Calculated properties

Hg₂TaNbH₂S₄ (P3m1) was studied in DFT (r2SCAN), where its r2SCAN electron-phonon coupling constant λ at a doping of 0.05 electrons per atom equals 1.05, its logarithmic moment ω_log of the r2SCAN Eliashberg spectral function at a doping level of 0.05 e⁻/atom equals 13.1 meV, its anisotropic Tc at a doping of 0.05 electrons per atom (r2SCAN) equals 19.1 K and its r2SCAN superconducting transition temperature at a doping of 0.05 electrons per atom equals 11.2 K.